DFT results

We ran PBE+D3(BJ) on Hf2SSe3 [P3m1] (remark: doubtful: the gap is so narrow that the bands may be inverted) and found that its mean electron effective mass is 0.44 m_e.
When Ba3B2As4 [No. 19] is calculated with GGA-PBE, the mean electron effective mass is 0.65 m_e.